reaction of [VO(H2O)5]²⁺ with C2H3O2⁻ in water to give [VO(C2H3O2)(H2O)4]⁺ and H2O, ligand, in any protonation state: acetate
functional: PBE0-D3(BJ)/SMD//B3LYP-D4 with no outer waters
remark: the same calculation in ωB97M-V/SMD missed its lab check; the method's mean absolute error on like measurements is 10.0 log units
binding constant expressed as log10 K at 25 °C: 13.3

the aqueous equilibrium [Co(NO3)2(H2O)3] + NO3⁻ ⇌ [Co(NO3)3(H2O)3]⁻, ligand, in any protonation state: nitrate
functional: LC-ωPBE-D3(BJ)/SMD//B3LYP-D4 with no outer waters
remark: the same calculation in ωB97M-V/SMD missed its lab check; the method's mean absolute error on like measurements is 10.4 log units
binding constant expressed as log10 K at 25 °C: -1.3

the aqueous equilibrium [Ru(C2H7NO)(H2O)4]²⁺ + C2H7NO ⇌ [Ru(C2H7NO)2(H2O)2]²⁺ + 2 H2O, ligand, in any protonation state: ethanolamine
functional: ωB97M-V/C-PCM//B3LYP-D4 with no outer waters
remark: the same calculation in ωB97M-V/SMD missed its lab check
binding constant expressed as log10 K at 25 °C: 13.3

formation of [Y(C2O4)2(H2O)4]⁻ from [Y(C2O4)(H2O)7]⁺ and C2O4²⁻ in aqueous solution with release of 3 H2O, ligand, in any protonation state: oxalate
functional: r2SCAN-D4/SMD//B3LYP-D4 with 12 explicit outer waters
remark: the same calculation in ωB97M-V/SMD missed its lab check; the method's mean absolute error on like measurements is 2.9 log units
binding constant expressed as log10 K at 25 °C: 6.6

the aqueous equilibrium [Ce(H2PO4)(H2O)7]²⁺ + H2PO4⁻ ⇌ [Ce(H2PO4)2(H2O)6]⁺ + H2O, ligand, in any protonation state: phosphate
functional: ωB97M-V/SMD//B3LYP-D4 with no outer waters
remark: this method missed its lab check; the method's mean absolute error on like measurements is 9.3 log units
binding constant expressed as log10 K at 25 °C: 8.7
ΔG°_rxn(25 °C): -49.6 kJ/mol

complex formation in water according to [VO(H2O)5]²⁺ + C6H5O7³⁻ = [VO(C6H5O7)(H2O)2]⁻ + 3 H2O, ligand, in any protonation state: citrate
functional: ωB97M-V/SMD//B3LYP-D4 with no outer waters
remark: this method missed its lab check; the method's mean absolute error on like measurements is 9.3 log units
binding constant expressed as log10 K at 25 °C: 30.2
ΔG°_rxn(25 °C): -172.3 kJ/mol

conversion of [Ag(NO3)(H2O)3] to [Ag(NO3)2(H2O)2]⁻ in water by uptake of one NO3⁻ anion and loss of H2O, ligand, in any protonation state: nitrate
functional: r2SCAN-D4/SMD//B3LYP-D4 with 12 explicit outer waters
remark: the same calculation in ωB97M-V/SMD missed its lab check; the method's mean absolute error on like measurements is 2.9 log units
binding constant expressed as log10 K at 25 °C: -1.8

reaction [Hg(NO3)(H2O)5]⁺ + NO3⁻ ⇌ [Hg(NO3)2(H2O)4] + H2O in water, ligand, in any protonation state: nitrate
functional: ωB97M-V/SMD//B3LYP-D4 with 12 explicit outer waters
remark: this method missed its lab check; the method's mean absolute error on like measurements is 2.5 log units
binding constant expressed as log10 K at 25 °C: -2.2
ΔG°_rxn(25 °C): 12.6 kJ/mol

reaction [Mn(C3H4N2)(H2O)5]²⁺ + C3H4N2 ⇌ [Mn(C3H4N2)2(H2O)4]²⁺ + H2O in aqueous solution, ligand, in any protonation state: imidazole
functional: r2SCAN-D4/SMD//B3LYP-D4 with 12 explicit outer waters
remark: the same calculation in ωB97M-V/SMD missed its lab check; the method's mean absolute error on like measurements is 2.9 log units
binding constant expressed as log10 K at 25 °C: 2.7

HPO4²⁻ binding to [V(H2O)6]³⁺ in water to give [V(H2PO4)(OH)(H2O)4]⁺ with release of H2O, ligand, in any protonation state: phosphate
functional: PBE0-D3(BJ)/SMD//B3LYP-D4 with no outer waters
remark: the same calculation in ωB97M-V/SMD missed its lab check; the method's mean absolute error on like measurements is 10.0 log units
binding constant expressed as log10 K at 25 °C: 27.4

the aqueous equilibrium [Au(C2H3N3)(OH)] + C2H2N3⁻ ⇌ [Au(C2H2N3)2]⁻ + H2O, ligand, in any protonation state: 1,2,4-triazole
functional: ωB97M-V/C-PCM//B3LYP-D4 with no outer waters
remark: the same calculation in ωB97M-V/SMD missed its lab check
binding constant expressed as log10 K at 25 °C: 15.6

the aqueous equilibrium [Pb(C2H3O2)(H2O)3]⁺ + C2H3O2⁻ ⇌ [Pb(C2H3O2)2(H2O)] + 2 H2O, ligand, in any protonation state: acetate
functional: DLPNO-CCSD(T)/CBS//B3LYP-D4 plus ωB97M-V/SMD solvation with no outer waters
remark: the same calculation in ωB97M-V/SMD missed its lab check; the method's mean absolute error on like measurements is 9.5 log units
binding constant expressed as log10 K at 25 °C: 8.3